crystal & symmetry & theory & calculated band-gap energy [eV] \\
\hline
calcium lead sulfide CaPb$_4$S$_5$ & Immm & HSEsol & 1.24 \\